formula, space group, method, average volume per atom [A^3/atom]
Hg2Zn2Sb2BrCl, "P3m1, no. 156", DFT-PBEsol, 30.1